First-principles data

## Ba$_4$Ca$_8$Al$_3$Pb (Cm, monoclinic)
r2SCAN+rVV10 results
remark: doubtful: it includes the strain energy of another functional's geometry
mixing enthalpy with respect to Cmcm BaCa$_2$Al and Cmcm BaCa$_2$Pb: 1.295 meV/atom